| Formula | Space group | Case | Functional | Result |
|---|---|---|---|---|
| Mg₅Sb | Cmmm | (100) surface, 4.4 Å thick layer | LDA | DOS within ~0.2 eV of E_F 0.531 states/eV per atom |
| LaNiIn | P6̄2m | (101̄0) surface, 12.8 Å thick layer | PBEsol | DOS within ~0.2 eV of E_F 0.855 states/eV per atom |
| Sn₇Ge₉ | P3m1 | neutral tin vacancy (V_Sn) (site 2 of 7), 48-atom supercell, Ge-rich conditions | MACE-MPA-0 (machine-learned potential) | ΔE_f 1.67 eV |
| NbRhAs | Pnma | - | HSE06 | DOS within ~0.4 eV of E_F 0.454 states/eV per atom |